{"formula": "substitutional Cl at the O site in amorphous InGaZnO4", "case": "fourfold O site in the pristine host with Zn at 1.91 Å and In at 2.16, 2.16 and 2.29 Å, E_F = E_C, ½Cl2 and ½O2 as references", "xc": "HSE06 (relaxed in HSE06)", "remark": "a learned potential made the glass; not checked against measurements; one site in one model", "ΔE_f (charge +1) [eV]": 2.70, "ΔE_f (charge -1) [eV]": 4.39}
{"formula": "SiH2Cl adsorbed on Si-terminated tetragonal MoSi2(112) precovered with 14.5 F per nm²", "case": "1.24 nm² cell", "xc": "RPBE//rev-vdW-DF2", "remark": "the same calculation in rev-vdW-DF2 missed its lab check on clean surfaces; the surface itself rearranges; the layer rearranges into a higher form than its reference, and a lower one may exist; the layer has a lower arrangement that the search missed; may include a further rebuilding of the surface", "formation energy w.r.t. SiH4(g) + HCl(g) + H2(g) [eV]": 0.26}
{"formula": "one H2O molecule incorporated in a-Ga2O3 (intact or as two OH groups)", "case": "at a site beside a void where it rests at charge 0 as a whole molecule, with O bonded to Ga at 2.20 Å, Fermi level at the conduction band minimum, against water vapour", "xc": "HSE06 (relaxed in HSE06)", "remark": "a learned potential made the glass; not checked against measurements, and a related check on crystals missed; without dispersion; one site in one model", "ΔE_f (charge 0) [eV]": -0.03}
{"formula": "CCCHCCF2 adsorbed on θ-CuAl2(001) with Al termination", "xc": "rev-vdW-DF2", "remark": "this method missed its lab check", "formation energy w.r.t. CH4(g) + HF(g) + H2(g) [eV]": 7.92}
{"formula": "an interstitial N2 molecule in amorphous In-Ga-Zn oxide (In:Ga:Zn = 1:1:2)", "case": "at a site beside a void where it rests at charge 0 as an N2 molecule, with N bonded to no metal, and N bonded to Zn at 2.49 Å, Fermi level at the conduction band minimum, against N2 gas", "xc": "DD-PBE0", "remark": "a learned potential made the glass; not checked against measurements; without dispersion; one site in one model", "ΔE_f (charge 0) [eV]": 2.07}
{"formula": "CH3NCHC(CH2)O on the Ni/Si-terminated NiSi(010) surface (b < a < c setting)", "xc": "optB88-vdW//rev-vdW-DF2", "remark": "the same calculation in rev-vdW-DF2 missed its lab check", "formation energy w.r.t. CH4(g) + H2O(g) + NH3(g) + H2(g) [eV]": 2.60}
{"formula": "F on O's site in amorphous In-Ga-Zn oxide (In:Ga:Zn = 4:2:3)", "case": "at an O site originally bonded to Zn at 1.94 Å, In at 2.12 Å, In at 2.24 Å, In at 2.28 Å, Fermi level at the conduction band minimum, against ½F2 and ½O2", "xc": "DD-PBE0", "remark": "a learned potential made the glass; not checked against measurements; one site in one model", "ΔE_f (charge +1) [eV]": -0.74, "ΔE_f (charge -1) [eV]": -0.55}
{"formula": "+2 charge state of a peroxide created by self-trapping of holes in a-In-Zn-O (In-to-Zn ratio of 1 to 3)", "case": "averaged over sites at the valence band maximum, Fermi level at the CBM, relative to the defect-free film", "xc": "HSE06 hybrid DFT", "remark": "a learned potential made the glass; not checked against measurements, and a related check on crystals missed", "ΔE_f (charge +2) [eV]": 2.55}
{"formula": "fluorine substituting for oxygen in amorphous indium gallium zinc oxide (In:Ga:Zn = 1:2:1)", "case": "O site originally coordinated by Ga (1.85 Å), Zn (1.94 Å) and In (2.27 Å), E_F at the CBM, referenced to ½F2 and ½O2", "xc": "r2SCAN meta-GGA", "remark": "a learned potential made the glass; not checked against measurements; one site in one model; in a larger cell the conduction band may take its electrons", "ΔE_f (charge -1) [eV]": 0.55}
{"formula": "O vacancy holding two H in amorphous In-Ga oxide (In:Ga = 3:1)", "case": "site-averaged, E_F at the CBM, relative to ½O2 and ½H2", "xc": "DD-PBE0", "remark": "a learned potential made the glass; not checked against measurements", "ΔE_f (charge +2) [eV]": 2.81, "ΔE_f (charge 0) [eV]": 4.13}
{"formula": "an O vacancy near the interface of amorphous Al2O3 on amorphous InGaZnO4", "case": "0.7 Å into the amorphous InGaZnO4 from interface 2, at a site bonded to 1 Al + 1 Ga + 1 In, Fermi level at the VBM of amorphous InGaZnO4, against O2 molecules", "xc": "HSE06 hybrid DFT", "remark": "one site in one model; not converged with the cell's size; a lower structure may be missing; not checked against measurements", "ΔE_f, charge state +2 [eV]": -1.28}
{"formula": "atomic Mo adsorbed on Mo(110) precovered with 14.3 Si per nm²", "case": "1.12 nm² cell", "xc": "optB88-vdW//rev-vdW-DF2", "remark": "the same calculation in rev-vdW-DF2 missed its lab check on clean surfaces; the surface itself rearranges", "formation energy against Mo(s) [eV]": 0.09, "coverage-induced change in adsorption energy from the clean surface (positive if weaker) [eV]": -0.94}
{"formula": "O_i in amorphous In2O3", "case": "at a site where it rests at charge 0 as a peroxide ion, with O bonded to In at 2.22 Å, In at 2.28 Å, In at 2.34 Å, and O bonded to In at 2.15 Å, In at 2.51 Å, Fermi level at the conduction band minimum, against ½O2", "xc": "HISS", "remark": "a learned potential made the glass; not checked against measurements, and a related check on crystals missed; a single hole may be bound too weakly; one site in one model", "ΔE_f (charge -1) [eV]": -0.43}
{"formula": "CNH2 adsorbed on Si-terminated tetragonal WSi2(112)", "xc": "optB88-vdW//rev-vdW-DF2", "remark": "the same calculation in rev-vdW-DF2 missed its lab check", "formation energy w.r.t. CH4(g) + NH3(g) + H2(g) [eV]": 1.56}
{"formula": "Ir(CH2CHCHCH2) adsorbed on Ir(111)", "xc": "r²SCAN+rVV10//rev-vdW-DF2", "remark": "the same calculation in rev-vdW-DF2 missed its lab check", "formation energy w.r.t. Ir(s) + CH4(g) + H2(g) [eV]": 4.04}
{"formula": "Al(CH3)3Cl* on Al/Ir-terminated IrAl(110)", "xc": "r²SCAN+rVV10//rev-vdW-DF2", "remark": "the same calculation in rev-vdW-DF2 missed its lab check", "formation energy w.r.t. Al(s) + CH4(g) + HCl(g) + H2(g) [eV]": -0.54}
{"formula": "cyclo[CH(O)CHCHCHCHCH](ads) on Rh(211)", "xc": "optB88-vdW//rev-vdW-DF2", "remark": "the same calculation in rev-vdW-DF2 missed its lab check", "formation energy w.r.t. H2O(g) + CH4(g) + H2(g) [eV]": 5.05}
{"formula": "substitutional In on an Al site near the amorphous Al2O3/amorphous InGaZn4O7 interface", "case": "0.9 Å into the amorphous Al2O3 from interface 1, at a site bonded to 4 O, Fermi level at the VBM of amorphous InGaZn4O7, against tetragonal In and fcc Al", "xc": "r2SCAN meta-GGA", "remark": "one site in one model; not converged with the cell's size; not checked against measurements", "ΔE_f, charge state +1 [eV]": 4.78}
{"formula": "CCHCHO_ads on cobalt (0001)", "xc": "r²SCAN+rVV10//rev-vdW-DF2", "remark": "the same calculation in rev-vdW-DF2 missed its lab check", "formation energy w.r.t. CH4(g) + H2O(g) + H2(g) [eV]": 4.28}
{"formula": "CH3N(CH2)CH2C(CH3)(O)O adsorbed on Cu(111)", "xc": "rev-vdW-DF2", "remark": "this method missed its lab check", "formation energy w.r.t. CH4(g) + NH3(g) + H2O(g) + H2(g) [eV]": 5.63}
{"formula": "Al(C2H5) adsorbed on the Al-terminated RuAl(100) surface", "xc": "RPBE//rev-vdW-DF2", "remark": "the same calculation in rev-vdW-DF2 missed its lab check", "formation energy w.r.t. Al(s) + CH4(g) + H2(g) [eV]": 2.33}
{"formula": "cyclo[CCHCH(O)CHCH] adsorbed on Ru(10-11)", "xc": "RPBE//rev-vdW-DF2", "remark": "the same calculation in rev-vdW-DF2 missed its lab check", "formation energy w.r.t. H2O(g) + CH4(g) + H2(g) [eV]": 6.70}
{"formula": "interstitial fluorine in amorphous indium zinc oxide (In:Zn = 1:1)", "case": "fluoride site at q = -1, F–In bond lengths 2.14 and 2.29 Å, Fermi level at the CBM, referenced to ½F2", "xc": "r2SCAN meta-GGA", "remark": "a learned potential made the glass; not checked against measurements; one site in one model", "ΔE_f (charge -1) [eV]": -3.09}
{"formula": "SiICH2CHCH2 adsorbed on Co/Si-terminated CoSi2(110)", "xc": "r²SCAN+rVV10//rev-vdW-DF2", "remark": "the same calculation in rev-vdW-DF2 missed its lab check; the surface itself rearranges", "formation energy w.r.t. CH4(g) + SiH4(g) + HI(g) + H2(g) [eV]": 0.47}